With PBEsol on HSE06 geometries, we obtain for $\mathrm{Cd_{Ga}}$-$\mathrm{In_{Ga}}$ in wurtzite gallium(III) nitride (Q = +1, S = 1, ~C1) a net spin on all the Cd atoms of 0.06 electrons, a net spin on all the Ga atoms of 0.01 electrons, a net spin on all the In atoms of 0.00 electrons and a net spin on all the N atoms of 1.92 electrons.

With HSE06, we obtain for $\mathrm{Cd_{Ga}}$-$\mathrm{H_{i}}$ in zinc-blende gallium(III) phosphide in F$\bar{4}$3m (S = 1/2 center, net charge -1, symmetry ~C3v) (remark: this charge is never the stable one) a net spin on all the Cd atoms of 0.17 electrons, a net spin on all the Ga atoms of 0.28 electrons, a net spin on all the H atoms of 0.18 electrons and a net spin on all the P atoms of 0.38 electrons.